Simulation summary

[harmonic transition-state theory on r2SCAN+rVV10//rev-vdW-DF2] BH3* → BH2* + H* on Ir(111) with 2.5 Me-amd per nm², 1.61 nm² cell, Me-amd: N,N'-dimethylacetamidinate (remark: the same calculation in rev-vdW-DF2 missed its lab check on clean surfaces' barriers; any barrier to entering the layer is left out; no saddle was found on the path; further bonds break past the saddle): log10 of the reaction probability per collision from the gas (300 °C, if the layer doesn't block it) = 0.0
[harmonic transition-state theory on optB88-vdW//rev-vdW-DF2] the reaction Si3H8* → SiH3SiH2* + SiH3* on Si-terminated TaSi2(10-12) precovered with 3.9 N(CH3)2 per nm², 1.53 nm² cell (remark: the same calculation in rev-vdW-DF2 missed its lab check on clean surfaces' barriers; the surface itself rearranges; the layer rearranges into a higher form than its reference, and a lower one may exist; only an estimate, as no saddle converged): log10 of the reaction probability per collision from the gas (300 °C, if the layer doesn't block it) = -14.6